Computed values

orthorhombic DyCr6Ge6 (space group Amm2); r2SCAN; equilibrium crystal shape (ECS) elongation: 1.11; flatness of the minimum-surface-energy crystal shape: 1.041; fraction of the Wulff shape covered by the predominant {hkl} family: 25 %; weighted surface energy of the Wulff shape: 1.33 J m-2; energy of formation for a particle 5 nanometres in size: -0.030 eV atom⁻¹; equilibrium crystal shape (ECS) sphericity Ψ: 0.95
Zr2Fe3Ni4 (space group C2/m), (11-1) surface; r2SCAN; specific surface energy: 2.30 J m-2